With DFT-PBEsol, we obtain for trigonal SrMg₂Sb₂ (space group P3̄m1, No. 164) a Debye characteristic temperature from elastic data of 268.4 K.
Calculations on germanium(IV) sulfide-II with DFT-PBEsol yield a Debye characteristic temperature from elastic data of 241.6 K. When GeS2 (amorphous) is measured, the Debye temperature is 170 K (low-temperature limit).